Computed values

Compound	Symmetry	Case	measured	Method	Remark	Result
Y₄CaCdSe₈	No. 216	-	-	DFT-LDA	doubtful: it includes the strain energy of another functional's geometry	enthalpy of mixing ΔH_mix from the Fd3̄m end members Y₂CaSe₄ and Y₂CdSe₄ 2.914 meV per atom
Ge₉Sn₂C	No. 8	-	-	PBE+D3	doubtful: it includes the strain energy of another functional's geometry	enthalpy of mixing ΔH_mix from the P3m1 end members Ge₃Sn and Ge₃C -12.61 meV per atom
RhAl₃	No. 221	neutral point defect Al_Rh, Rh-rich case, periodic cell with 32 atoms	-	DFT (PBE)	doubtful: it includes the strain energy of another functional's geometry	E_form 2.62 eV
rock-salt MnO	Fm-3m	-	a = 4.43 Å (NaCl type, 298 K, neutron diffraction), density 5.4 g/cm³ (298 K)	DFT (PBEsol)	not the ground state	a-axis length 4.339 Å; mass density 5.766 g cm⁻³; average nearest-neighbor distance ⟨dNN⟩ 2.170 Å; closest atom–atom distance 2.170 Å